ScZrZn17 in R3m by r²SCAN => maximum ρλ over the transport axes 22.3 ×10⁻¹⁶ Ω m²
Ba3Ga2 in C2/c by r²SCAN => maximum ρλ over the transport axes 73.6 ×10⁻¹⁶ Ω m²
Ni12CuB5 in Immm by r²SCAN => maximum ρλ over the transport axes 20.8 ×10⁻¹⁶ Ω m²
Ti5InSb2 in I4/mcm by r²SCAN => maximum ρλ over the transport axes 61.5 ×10⁻¹⁶ Ω m²
Ca5PdPt4 in P4/mmm by r²SCAN => maximum ρλ over the transport axes 32.2 ×10⁻¹⁶ Ω m²
MoNi6Zn in Pmm2 by r²SCAN => maximum ρλ over the transport axes 16.8 ×10⁻¹⁶ Ω m²
Y4Ge2N in I4/mmm by r²SCAN => maximum ρλ over the transport axes 25.4 ×10⁻¹⁶ Ω m²
Y3Co4Ga2 in C2/m by r²SCAN => maximum ρλ over the transport axes 43.0 ×10⁻¹⁶ Ω m², transport spin polarisation 55 %